Calculated properties

Crystal  Symmetry  System  Functional  Remark  Result
TiTaNb$_6$  No. 38  zirconium replacing niobium (site 2 of 4), 1 in 24  DFT-PBEsol  -  substitution energy E$_{sub}$ 0.35 eV
SiGe  No. 187  neutral germanium monovacancy (site 2 of 3), 36-atom cell  DFT-PBEsol  doubtful  total spin magnetic moment of the cell 0.498 μB; max. atomic spin moment m$_s$ 0.051 μB
Ba$_2$CdP$_2$(100)  No. 36  6.7 Å film  DFT-HSE06  -  electron affinity 2.33 eV
SrLa3Zn2  P4/mmm  Al substituting for Zn, 1 in 8  DFT-r2SCAN  -  a 3.868 angstrom; c lattice constant 13.32 angstrom; mean dopant-site bond length (CN = 13) 3.440 angstrom; ΔV$_{atom}$/V$_{atom}$ 0.313 %